Simulation summary

crystal & space group & case & theory & remark & calculated band gap [eV] & measured \\
\hline
SrAg2Sn3 & P6/mmm & - & TPSS & - & 0.00 & - \\
C16H4Cl4N4 & P-1 & at a pressure of 0.5 GPa & DD-PBE0 & - & 2.91 & - \\
FeRuAu2O8 & I-4 & - & HSE06 & - & 0.00 & - \\
CrAlF6 & P4/mmm & ordered, space group P4/mmm, 67% unlike pairs & HSE06 & - & 4.50 & - \\
Fe2Co2Ni3 & Cmmm & - & HSE06 & - & 0.00 & - \\
Ta3Sb2 & R-3m & on the lattice of V3Sb2 & PBEsol & - & 0.00 & - \\
Hg2CdSn2S5 & R3m & in the unit cell of Pb2CdSn2S5 & WC & doubtful: the gap is so narrow that the bands may be crossed or inverted & 0.08 & - \\
Co5Al4Sn & P4/mmm & - & PBEsol & - & 0.00 & - \\
AgCu2Al4 & R-3m & in the unit cell of AgCu2Sn4 & HISS & - & 0.00 & - \\
CuAuSn & I4/mmm & - & v2-sregTM & - & 0.00 & - \\
Ta2Te9 & C2/c & - & HSE06+D3(BJ) & - & 0.71 & - \\
Na3AsS4 & I-42m & - & evGW@r2SCAN & - & 5.29 & - \\
tetragonal yttrium niobate & I41/a & - & LC-ωPBE & - & 11.12 & YNbO4 (C2/c): optical gap 4.3 eV (luminescence excitation spectrum) \\
Mg2ZrTiNi4Bi4 & I-4 & - & r2SCAN & - & 0.30 & - \\
ordered WS1.5Se0.5 & R3m & under biaxial strain of -1.2% in the (0001) plane & HSE06+D3(BJ) & - & 1.38 & - \\
tetragonal tungsten(VI) oxide & P4/ncc & - & r2SCAN & doubtful: the cell's symmetry or starting geometry may have kept it from a lower structure & 0.95 & WO3 (P21/c): band gap 2.6 eV \\
Y6WS12 & R-3 & -2.4% biaxial strain in the (0001) plane, other dimensions held & r2SCAN & - & 0.77 & - \\
ordered GeSe0.75Te0.25 & R3m & - & PBEsol & - & 0.18 & - \\
Ag7Ge & Fm-3m & - & HSE06 & - & 0.00 & - \\
CaAg2Ge2 & I4/mmm & +4.5% biaxial strain parallel to (001), zero out-of-plane strain & AM05 & - & 0.00 & - \\
C6H3F3 & C2/c & - & r2SCAN+D4 & - & 4.76 & - \\
PN2Cl5 & P1 & at 1.5 GPa & r2SCAN+D3(BJ) & - & 3.07 & - \\
CaK2Se2 & P-3m1 & - & RS-DDH & - & 3.45 & - \\
SnPd4In & Cmmm & - & HSEsol & - & 0.00 & - \\